| formula | space group | case | method | remark | result |
|---|---|---|---|---|---|
| clean Pt(111) | - | etch step SF6(g) → 3 F (each on 1 Pt) + SF3 (near the surface, with no covalent bond to it), where the SF3 is held as a cation (SF6 breaking its S-F bond), 1.07 nm² surface cell | r²SCAN+rVV10 | a structure isn't fully relaxed; its electronic state is in doubt | ΔE_ZPE for the barrier measured from the adsorbed state -0.17 eV; change in zero-point energy from the separated reactants to the transition state -0.17 eV |
| gaseous Se(NH2)(OiPr) | - | name: amido(isopropoxo)selenium | PBE0-D3(BJ)//ωB97X-D3(BJ) | not checked against measurements | VIE 8.49 eV; adiabatic electron affinity Eea 0.38 eV; vertical electron detachment energy of the anion 2.17 eV |
| interstitial-type O defect near the boundary of non-crystalline Al2O3 on non-crystalline InGa3Zn2O8 | - | 0.9 Å into the amorphous InGa3Zn2O8 from interface 2, bonded to 1 Al + 1 Ga + 1 O at charge +2, bonded to 1 Ga + 1 In + 1 Zn at charge -2 | HSE06 | one site in one model | total spin magnetization in charge state 0 0.00 Bohr magnetons; shortest bond distance from the O atom, to a neighboring O, charge state 0 1.474 Å; Q(O) from IAO analysis, charge state 0 -0.44 e |
| α-cristobalite SiO2(101) with 4.9 single silanols per nm² | - | Cl atom (in Cl3HMoO; bonded to Mo; one of 3 alike) of the adsorbed product of the step O-MoCl4* + H2O → O-MoCl3(OH)* + HCl (earlier: MoCl5 binds at O-H and loses Cl as HCl), coverage 0.61 per nm² | PBEsol ΔSCF on r²SCAN+rVV10 geometries | its lab check passed, but had no case like this; the product may have lower forms | binding energy Eb of the chlorine 2p3/2 level with respect to the vacuum level of the surface without adsorbates (calibrated to one measured line) 204.63 eV |
| amorphous Ga2O3 (a-Ga2O3) | - | Ga atom (bonded to 4 O; 3.82 Å from the defect) at an O vacancy (charge 0; the missing O was bonded to 4 Ga; nearest metals Ga at 1.4 Å, Ga at 2.0 Å, Ga at 2.1 Å, Ga at 2.2 Å and Ga at 3.4 Å) | HSE06 on r²SCAN geometries | such values missed their lab check; a learned potential made the glass | nuclear quadrupole coupling constant C_Q of ⁷¹Ga 24.0 MHz |
| gallium-doped wurtzite AlN (8.33% of cation sites) | - | 0 GPa, Al44Ga4N48 quasirandom supercell, single configuration | r²SCAN | - | a 3.113 Å; lattice parameter c 4.999 Å |
| gaseous Nb(OH)3⁻ | - | doublet, anion of: trihydroxoniobium | r²SCAN-D4//ωB97X-D3(BJ) | - | change in electronic energy from doublet to quartet 0.05 eV |
| reaction cymene* + O* → cyclo[C(C(CH3)2)CHCHC(CH3)CHCH]* + OH* on Ru(10-11) | - | cymene: p-cymene | harmonic transition-state theory on r²SCAN+rVV10//rev-vdW-DF2 | the same calculation in rev-vdW-DF2 missed its lab check on barriers; the barrier may be too low, as DFT didn't follow the whole path | log10 of the forward rate coefficient in s⁻¹ per surface site at 200 °C, for unit coverages of the reactants -0.6; log10 of the forward rate coefficient in s⁻¹ per surface site at 300 °C, for unit coverages of the reactants 1.8; log10 of the forward rate coefficient in s⁻¹ per surface site at 400 °C, for unit coverages of the reactants 3.5; log₁₀(k_−1/s⁻¹), reverse step, per site with θ = 1 for each reacting adsorbate, T = 300 °C 1.5 |
| a single Cu adatom on W(110) under 3% of biaxial compression | - | - | transition-state theory on PBEsol with r²SCAN+rVV10's prefactor | not checked against measurements | hop frequency per pathway in the easiest direction at 25 °C 7.6e+06 s⁻¹; hop frequency per pathway in the easiest direction at 100 °C 8.2e+07 s⁻¹; hop frequency per pathway in the easiest direction at 250 °C 1.2e+09 s⁻¹; hop frequency per pathway in the easiest direction at 400 °C 5.6e+09 s⁻¹ |
| Heusler LuCu2In | #225 | - | PBEsol | not checked against measurements | areal ballistic conductance for transport normal to the (001) plane 0.549 ×10¹⁵ S/m²; areal ballistic conductance for transport normal to the (110) plane 0.557 ×10¹⁵ S/m²; areal ballistic conductance for transport normal to the (111) plane 0.594 ×10¹⁵ S/m²; ballistic conductance per area, mean over all planes 0.567 ×10¹⁵ S/m² |
| gas-phase reaction SiH3(NsBu2) → SiH(NsBu2) + H2 | - | - | transition-state theory on ωB97M-V//PBE0-D3(BJ) | not checked against measurements | decadic logarithm of k∞ in s⁻¹ at a temperature of 200 °C -14.5; decadic logarithm of k∞ in s⁻¹ at a temperature of 300 °C -9.6; decadic logarithm of k∞ in s⁻¹ at a temperature of 400 °C -6.2 |
| amorphous Al2O3 with 7.2 OH per nm² | - | C atom (bonded to 3 H and C; one of 3 alike) of intact adsorbed tBuOH, coverage 0.90 per nm² | PBEsol ΔSCF on r²SCAN+rVV10 geometries | one small patch, and a learned potential made the glass; the surface is metastable, as it has a lower form | binding energy Eb of the carbon 1s level with respect to the vacuum level of the surface without adsorbates (calibrated to one measured line) 290.68 eV |
| beta-Si3N4 | - | Ge_Si-H_i, charge +1, C1 symmetry, atom: the defect's H, with 1 N as neighbours | r²SCAN | - | on-site force constant along the stiffest axis (all other atoms fixed) 21.2 eV/Å²; on-site force constant along the intermediate principal axis (all other atoms fixed) 6.95 eV/Å²; on-site IFC (softest axis, other atoms fixed) 6.73 eV/Å²; harmonic zero-point energy difference (H minus D) 91 meV |
| monoclinic ZrO2 | #14 | N_O-V_O, charge 0, spin 1/2, on the O site with 4 Zr at a mean 2.21 Å and the O site with 3 Zr at a mean 2.09 Å, about C1 symmetry, nucleus: Zr with 5 O at 2.09 to 2.18 Å and 1 N at 2.12 Å, 4.14 Å from the atom with the most spin | r²SCAN on HSE06 geometries | hardly checked against measurements for such a metal; much of the isotropic part may be the PAW potential's error; the isotropic part is numerically unsure by about 3 MHz; the orbital term is left out, and may be large; the isotropic part lacks core polarization; in a test radical the isotropic part was over 25% off the all-electron value | isotropic hyperfine parameter a for zirconium-91 -32.7 MHz |
| gaseous SnCl3(NC4H8) | - | name: trichloro(pyrrolidino)tin | ωB97M-V//ωB97X-D3(BJ) | not checked against measurements; the ion is at best metastable | adiabatic ionization energy (AIE) 7.98 eV |
| gold atom replacing platinum in a free-standing 1T-PtSe2 monolayer | - | - | rev-vdW-DF2 | not checked against measurements | formation energy when neutral (from fcc Au and fcc Pt) 1.74 eV |
| amorphous In-Ga-Zn oxide (In:Ga:Zn = 5:1:6) | - | O atom (bonded to 3 In and 1 Zn at 2.00 to 2.26 Å), defect-free, quenched sample 4 | r²SCAN | such values missed their lab check; a learned potential made the glass | ¹⁷O quadrupolar coupling constant C_Q -1.63 MHz; asymmetry parameter of the nuclear quadrupole interaction 0.28 |
| Si substituting for one Mo atom in the first layer of the Mo(111) surface | - | - | BEEF-vdW on rescaled rev-vdW-DF2 geometries | the same calculation in rev-vdW-DF2 missed its lab check on pure metals | substitution energy of Si for Mo relative to bulk Si and bulk Mo -1.56 eV; segregation energy relative to the equivalent site 5.2 Å below the surface (negative if this site is favored) -1.45 eV |
| neutral Mn atom interacting with a neutral I atom in vacuum | - | energies in the center-of-mass system, collision at zero impact parameter, lowest state found | scalar-relativistic MP2 | not checked against measurements; less sure, as one determinant describes the pair poorly | minimum interatomic separation R_min in a collision at 1 eV 1.987 Å; minimum interatomic separation R_min in a collision at 3 eV 1.892 Å; minimum interatomic separation R_min in a collision at 10 eV 1.670 Å |
| amorphous multicomponent oxide with In, Ga and Zn cations in a mole ratio of 1:3:6 | - | O atom (bonded to 1 Ga and 2 Zn; 2.66 Å from the defect) at interstitial H (charge -1; as H on metal; nearest metals Zn at 1.7 Å, Zn at 1.7 Å, Ga at 2.6 Å, Zn at 2.7 Å and Ga at 3.0 Å) | HSE06 on r²SCAN geometries | such values missed their lab check; a learned potential made the glass; usually not the lowest form at this charge | ¹⁷O quadrupolar coupling constant C_Q 4.96 MHz |
| gaseous SiOF(OH)⁺ | - | doublet, cation of: fluoro(hydroxo)oxosilicon | ωB97X-D3(BJ) | - | net Hirshfeld spin population at the F site 0.01; Hirshfeld fragment spin population ρ_spin of the hydroxo ligand 0.01 |
| self-trapped holes (a peroxide at charge +2) in amorphous In-Ga-Zn oxide (In:Ga:Zn = 5:1:3) | - | on atoms within a few Å of an O site at the top of the valence band, originally bonded to Zn at 2.00 Å, In at 2.09 Å, In at 2.14 Å | HISS | a learned potential made the glass; not checked against measurements, and a related check on crystals missed; one site in one model | charge-state transition level (+2/0) under the CBM 1.69 eV; charge-state transition level (+2/0) referenced to the VBM 1.46 eV |
| MoSi2 | #139 | B on Si's site at the stacking fault on (110), rigid-body shift (1/4)[1-11] | r²SCAN | - | Bader charge of B at the site nearest the fault plane -0.56 e; shortest interatomic distance from B at the site adjacent to the fault plane (closest site) 2.374 Å; QTAIM charge of B at a site remote from the fault -0.56 e; nearest-neighbor distance of B far from the fault 2.376 Å; relaxation volume far from the fault -5.2 Å3 |
| free-standing (100) film of 6 cation layers cut from body-centred tetragonal (P42/mnm) GaN | - | bare slab, Miller indices for a 5.5 × 5.5 × 3.2 Å cell | r²SCAN+rVV10 | not checked against measurements | mean cation–N bond length for 3-coordinate N at the surface 1.85 Å; mean Bader charge qB of μ_3-N at the surface -1.56 e; mean cation–N bond length for 4-coordinate N at the surface 1.95 Å; mean Bader charge qB of μ_4-N at the surface -1.61 e |